When hydrogen interstitial (H_i) in amorphous In-W oxide with In:W = 5:1 (averaged over 7 sites surrounded by 2 In) is calculated with hybrid DFT (HSE06) (remark: a learned potential made the glass; not checked against measurements; in r2SCAN it would probably ionise first at some sites), the min. hopping barrier (single hop), H moving among metals, charge state -1 is 0.64 eV.
We ran DD-PBE0 on an O vacancy in amorphous In-Sc oxide (In:Sc = 5:1) (mean over sites) (remark: a learned potential made the glass; not checked against measurements; only 4 of 12 sites gave a value; in r2SCAN it would probably ionise first at most sites; a larger cell would probably lower r2SCAN's barrier at most sites) and found that its E_a,min (single vacancy hop, q = 0) is 1.81 eV.
We ran HSE06 (relaxed in HSE06) on interstitial Cl in amorphous In-Zn oxide (In:Zn = 2:1) (mean over sites) (remark: a learned potential made the glass; not checked against measurements; a lower hop is often missed; one hop doesn't show how mobile it is) and found that its lowest single-hop migration barrier of Cl, charge -1 is 1.38 eV.
When O interstitial in 4:2:3 (In:Ga:Zn) amorphous In-Ga-Zn oxide (site-averaged) is calculated with hybrid DFT (HSE06) (remark: a learned potential made the glass; not checked against measurements; it may sooner change its charge at most sites; a lower hop is often missed), the lowest single-hop barrier (charge 0, the O-O bond passes to another pair of O) is 1.37 eV.
We ran HSE06 (relaxed in HSE06) on H interstitial in 3:1:2 (In:W:Zn) amorphous In-W-Zn oxide (site-averaged) (remark: a learned potential made the glass; not checked against measurements; in r2SCAN it would probably ionise first at some sites) and found that its min. hopping barrier (single hop), H moving among metals, charge state -1 is 0.90 eV.
We ran HISS on substitutional F at the O site in low-density amorphous InGaZnO4 (ρ = 5.24 g/cm³) (site-averaged) (remark: a learned potential made the glass; not checked against measurements; a lower hop is often missed; one hop doesn't show how mobile it is) and found that its lowest single-hop migration barrier of F, charge +1 is 1.41 eV.
We ran DD-PBE0 on Cl interstitial defect in amorphous Ga2O3 (site-averaged) (remark: a learned potential made the glass; not checked against measurements; a lower hop is often missed; one hop doesn't show how mobile it is) and found that its lowest single-hop migration barrier of Cl, charge -1 is 1.84 eV.
When interstitial H in amorphous Al-Sn-Zn oxide (Al:Sn:Zn = 1:2:4) (mean over sites) is calculated with DD-PBE0 (remark: a learned potential made the glass; not checked against measurements; a larger cell would probably lower r2SCAN's barrier at some sites), the lowest activation energy for one-step transfer of H from metal to oxygen forming OH, charge -1 is 0.98 eV.
We ran DD-PBE0 on O interstitial in 3:1:2 (In:Ga:Zn) amorphous In-Ga-Zn oxide (site-averaged) (remark: a learned potential made the glass; not checked against measurements; it may sooner change its charge at most sites; a lower hop is often missed) and found that its lowest single-hop barrier (charge 0, the O-O bond passes to another pair of O) is 1.43 eV.
We ran DFT (r2SCAN) on interstitial O in amorphous In-Ga-Zn oxide (In:Ga:Zn = 1:1:2) (mean over sites) (remark: a learned potential made the glass; not checked against measurements; it may sooner change its charge at most sites; a lower hop is often missed) and found that its lowest single-hop barrier (charge 0, the O-O bond passes to another pair of O) is 1.03 eV.
We ran hybrid DFT (HSE06) on an O vacancy holding one H in amorphous Sn-Zn oxide (Sn:Zn = 2:1) (site-averaged) (remark: a learned potential made the glass; not checked against measurements; in r2SCAN it would probably ionise first at some sites) and found that its lowest activation energy for one-step transfer of H from metal to oxygen forming OH, charge +1 is 1.09 eV.
We ran HSE06 (relaxed in HSE06) on fluorine interstitial (F_i) in amorphous Ga-Zn oxide with Ga:Zn = 1:5 (site-averaged) (remark: a learned potential made the glass; not checked against measurements; a lower hop is often missed; one hop doesn't show how mobile it is) and found that its lowest single-hop migration barrier of F, charge -1 is 0.80 eV.
We ran HISS on hydrogen interstitial (H_i) in amorphous In-Si oxide with In:Si = 14:1 (site-averaged) (remark: a learned potential made the glass; not checked against measurements; in r2SCAN it would probably ionise first at some sites) and found that its min. hopping barrier (single hop), H moving among metals, charge state -1 is 0.86 eV.
We ran HISS on V_O containing one H in amorphous In_3Hf_1Zn_2O_x (site-averaged) (remark: a learned potential made the glass; not checked against measurements) and found that its lowest activation energy for one-step transfer of H from metal to oxygen forming OH, charge +1 is 1.63 eV and its min. hopping barrier (single hop), H moving among metals, charge state +1 is 1.29 eV.
When an O vacancy in amorphous Sn-Zn oxide (Sn:Zn = 1:1) (mean over sites) is calculated with hybrid DFT (HSE06) (remark: a learned potential made the glass; not checked against measurements), the E_a,min (single vacancy hop, q = +2) is 0.54 eV.
We ran DD-PBE0 on interstitial O in amorphous In-Ga oxide (In:Ga = 3:1) (mean over sites) (remark: a learned potential made the glass; not checked against measurements; it may sooner change its charge at some sites; a lower hop is often missed) and found that its lowest single-hop barrier (charge -2, the spare oxide ion moves on) is 0.91 eV.
When Cl_O in amorphous In-Ga-Zn-O (In:Ga:Zn = 2:1:2) (site-averaged) is calculated with DFT (r2SCAN) (remark: a learned potential made the glass; not checked against measurements; a lower hop is often missed; one hop doesn't show how mobile it is; the sites that gave a value needn't be typical), the lowest single-hop migration barrier of Cl, charge +1 is 1.38 eV.
We ran HSE06 (relaxed in HSE06) on interstitial H in amorphous In-Ga-Sn-Zn oxide (In:Ga:Sn:Zn = 2:1:1:2) (mean over sites) (remark: a learned potential made the glass; not checked against measurements; only 9 of 18 sites gave a value; in r2SCAN it would probably ionise first at some sites; a larger cell would probably lower r2SCAN's barrier at most sites) and found that its lowest activation energy for one-step transfer of H from metal to oxygen forming OH, charge -1 is 1.16 eV.
We ran HISS on an O vacancy holding one H in amorphous In-W oxide (In:W = 14:1) (site-averaged) (remark: a learned potential made the glass; not checked against measurements; only 4 of 12 sites gave a value; in r2SCAN it would probably ionise first at some sites) and found that its lowest single-hop barrier (charge +1, the O about the H rearrange) is 0.59 eV.
When oxygen interstitial (O_i) in amorphous Ga-Zn oxide with Ga:Zn = 1:1 (site-averaged) is calculated with hybrid DFT (HSE06) (remark: a learned potential made the glass; not checked against measurements; it may sooner change its charge at most sites; a lower hop is often missed), the lowest single-hop barrier (charge 0, the O-O bond passes to another pair of O) is 1.40 eV.
We ran HSE06 (relaxed in HSE06) on F_O in amorphous In-Ga-Zn-O (In:Ga:Zn = 3:2:1) (site-averaged) (remark: a learned potential made the glass; not checked against measurements; a lower hop is often missed; one hop doesn't show how mobile it is) and found that its lowest single-hop migration barrier of F, charge +1 is 1.49 eV.
We ran HSE06 (relaxed in HSE06) on interstitial Cl in amorphous In-Zn oxide (In:Zn = 5:1) (mean over sites) (remark: a learned potential made the glass; not checked against measurements; a lower hop is often missed; one hop doesn't show how mobile it is) and found that its lowest single-hop migration barrier of Cl, charge -1 is 1.30 eV.
We ran HISS on V_O containing one H in amorphous In_1Ga_1Sn_1O_x (site-averaged) (remark: a learned potential made the glass; not checked against measurements; in r2SCAN it would probably ionise first at some sites) and found that its lowest activation energy for one-step transfer of H from metal to oxygen forming OH, charge +1 is 1.48 eV.
When O-vacancy defect in an a-Ga-Sn-O film composition of Ga:Sn = 1:1 (atomic) (site-averaged) is calculated with HSE06 (relaxed in HSE06) (remark: a learned potential made the glass; not checked against measurements), the E_a,min (single vacancy hop, q = +2) is 0.70 eV.